DFT results

Crystal	Method	Remark	Result	measured
Fm-3m HfC(100) on P-1 Fe3Al2Si3(001)	r2SCAN+rVV10	this method failed a lab check: work of separation	work of separation 2.88 J/m²	-
P63/mmc Tc(0001) on R-3m AgScO2(01-12)	r2SCAN+rVV10	this method failed a lab check: work of separation	work of separation 1.77 J/m²	-
orthorhombic GeS(001) covered by rhombohedral Ni3Se2(01-12)	r2SCAN+rVV10	this method failed a lab check: work of separation	work of separation 0.52 J/m²	-
cubic LaRh2(111) covered by α-Al(111)	r2SCAN+rVV10	-	work of separation 3.68 J/m²; shortest distance across 2.43 Å; contact potential 1.06 eV	-
P-4m2 Si3Ge(210) [diamond structure (310)] on R-3m RbHoO2(10-11)	r2SCAN+rVV10	-	work of separation 1.44 J/m²; shortest distance across 1.69 Å; interface dipole 4.67 eV	-
tetragonal CuGaSe2(110) covered by monoclinic Pt3Si(10-1)	r2SCAN+rVV10	this method failed a lab check: work of separation	work of separation 1.37 J/m²	-
orthorhombic perovskite CaMnO3(010) covered by orthorhombic Bi2TeO6(010)	r2SCAN+rVV10	-	work of separation 2.29 J/m²; shortest distance across 1.83 Å; interface dipole 0.21 eV	-
orthorhombic Ag2SeO4(011) covered by orthorhombic perovskite SrNbO3(100)	r2SCAN+rVV10	this method failed a lab check: work of separation	work of separation 3.94 J/m²	-
Pm-3n Mo3Si(110) on Pm-3m ThTe(110)	r2SCAN+rVV10	-	work of separation 3.09 J/m²; shortest distance across 2.74 Å; contact potential 1.54 eV	-
Pnma MoO3(100) on Pnma Na2S5(011)	r2SCAN+rVV10	-	work of separation 0.28 J/m²; shortest distance across 2.47 Å; interface dipole 1.95 eV	-
Pnma Ca2GeO4(010) on Pnma CaTiO3(010)	r2SCAN+rVV10	-	work of separation 1.63 J/m²; shortest distance across 1.89 Å; interface dipole -0.62 eV	-
R-3 CaSnF6(01-12) on Immm CsS(011)	r2SCAN+rVV10	-	work of separation 0.27 J/m²; shortest distance across 3.00 Å; interface dipole 1.03 eV	-
cubic Laves phase HfMo2(100) covered by rhombohedral Sb(0001)	r2SCAN+rVV10	-	work of separation 3.07 J/m²; shortest distance across 2.69 Å; contact potential 0.81 eV	-
Pnma Cr3C2(001) on I4/mmm Ba4Sb2O(101)	r2SCAN+rVV10	this method failed a lab check: work of separation	work of separation 1.52 J/m²	-
Rh(111)/K-ended KMgF3(001) (cubic perovskite type) stack	r2SCAN+rVV10	this method failed a lab check: a work of adhesion's change between two substrates	work of separation 0.39 J/m²; work of adhesion (at most twice the metal's surface energy) 0.39 J/m²; contact angle 149 degrees	-
hexagonal InGaO3(10-12) covered by tetragonal MoSi2(001)	r2SCAN+rVV10	this method failed a lab check: work of separation	work of separation 2.29 J/m²	-
cubic Laves phase ScNi2(100) covered by cubic Ta3Al2C(100)	r2SCAN+rVV10	-	work of separation 4.48 J/m²; shortest distance across 2.03 Å; contact potential -0.02 eV	-
tetragonal CdZnTe2(100) [zincblende (110)] covered by cubic Si(110)	r2SCAN+rVV10	-	work of separation 1.29 J/m²; shortest distance across 2.33 Å; interface dipole 0.61 eV	-
Co(0001)/ZrO2(100) (polar orthorhombic hafnia structure) stack	r2SCAN+rVV10	this method failed a lab check: a work of adhesion's change between two substrates	work of separation 1.45 J/m²; work of adhesion (at most twice the metal's surface energy) 1.45 J/m²; contact angle 115 degrees	Co on ZrO2: work of adhesion 0.95 J/m² (liquid metal)
tetragonal Si3Ge(112) [diamond structure (110)] covered by cubic Si(110)	r2SCAN+rVV10	-	work of separation 3.55 J/m²; shortest distance across 2.35 Å; interface dipole 0.06 eV	-
Cu(111)/TaN-ended Ta2N(11−21) (ε-Fe2N type) stack	r2SCAN+rVV10	-	work of separation 3.40 J/m²; work of adhesion (at most twice the metal's surface energy) 3.40 J/m²; contact angle 33 degrees; spacing 2.17 Å	-
tetragonal BaWO4(001) covered by orthorhombic Cs2Se3(010)	r2SCAN+rVV10	-	work of separation 0.31 J/m²; shortest distance across 3.06 Å; interface dipole -0.69 eV	-
I4/mcm KN3(100) on I4/mcm TlInTe2(110)	r2SCAN+rVV10	-	work of separation 0.25 J/m²; shortest distance across 2.99 Å; interface dipole -0.25 eV	-
Au(111)/Sc-ended ScB2(11−21) (aluminium diboride type) stack	r2SCAN+rVV10	-	work of separation 2.75 J/m²; work of adhesion (at most twice the metal's surface energy) 2.45 J/m²; contact angle 0 degrees; spacing 1.65 Å	-